compound & symmetry & case & theory & remark & result \\
\hline
monoclinic Cr7VC4O4 & #8 & - & DFT-PBEsol & doubtful: the cells may be in different spin or electronic states, so their differences needn't come from the stated change & atomic volume 8.9 Å3/atom \\
hexagonal magnesium nitride (Mg3N2) & #194 & (10-10) surface plane, 6.0 Å film & vdW-DF-cx & doubtful: it includes the strain energy of another functional's geometry & E_surf 1.44 J/m^2 \\
hexagonal WCoP2 & #194 & Ni_Co, 1 in 8 & r2SCAN-L & - & electronic DOS in a window of about ±0.4 eV centered on the Fermi energy 0.393 states/eV per atom \\
monoclinic IrAsTe(001) slab & #14 & 9.3 Å film & LAK & - & electron affinity (EA) 4.49 eV \\